formula	case	theory	remark	log10 of the net rate per site in s⁻¹ at 150 °C, ignoring competing reactions	log10 of the net rate per site in s⁻¹ at 250 °C, ignoring competing reactions	log10 of the net rate per site in s⁻¹ at 350 °C, ignoring competing reactions	log10 of the net rate per site in s⁻¹ at 450 °C, ignoring competing reactions
a-SiO₂ with a surface OH coverage of 4.1 per nm²	reaction C11H19O2* + H2 → Hthd + H* at a full inhibitor layer of 2,2,6,6-tetramethyl-3,5-heptanedione (enol) (bound by Hthd + OH* → C11H19O2* + H2O; 1.4 per nm²), 1.45 nm² cell, gas at 10 Pa	transition-state theory on rev-vdW-DF2//r2SCAN+rVV10	r2SCAN+rVV10 missed its lab check on layers' densities and losses; one patch of a glass that a learned potential made; the loss may only thin the layer; the reference surface relaxed to a lower form; the slab has a lower form	-20.1	-15.8	-12.9	-10.8